Computed values

rhombohedral MnCoPt4Al2 (#166), at 5 GPa by PBEsol => length of lattice vector a 4.255 Å, cell length c 20.87 Å, mass density 14.44 g cm⁻³, mean nearest-neighbour distance 2.583 Å, min. Mn–1NN distance 2.610 Å, longest Mn bond length in the first coordination shell 2.611 Å